First-principles data

PBEsol run on HfFeCoGa in F-43m, Ge substituting for Ga, 1 in 8 finished: ΔE_sub = -0.02 eV
HSE06 run on Pt2NiAgCu8 in P2/m, No. 10, neutral carbon interstitial defect, 24-atom supercell, referenced to the pure elements (remark: doubtful: it includes the strain energy of another functional's geometry) finished: formation energy E_f = 1.51 eV
SCAN+rVV10 run on YScSb2 in R-3m, Sn substituting for Sb, 1 in 14 finished: mean density of states in a window of roughly ±0.4 eV centred on E_F = 0.211 states/eV per atom
PBEsol+D3 run on Mg4SiGeSe8 in F-43m (remark: doubtful: it includes the strain energy of another functional's geometry) finished: mixing energy relative to Mg2SiSe4 and Mg2GeSe4 in the Fd-3m structure = 1.132 meV per atom